Computed values

compound & space group & functional & interband contribution to ε$_2$ at 0.5 eV & interband contribution to ε$_2$ at 0.75 eV & interband contribution to ε$_2$ at 1 eV & interband contribution to ε$_2$ at 1.25 eV & interband contribution to ε$_2$ at 1.5 eV & interband contribution to ε$_2$ at 2 eV \\
\hline
SrPdAu$_2$Ge & #44 & r2SCAN & 60 & 30 & 21 & 19 & 14 & 14 \\
ZrTiAs2 & P63mc & r2SCAN & 53 & 44 & 35 & 32 & 25 & 15 \\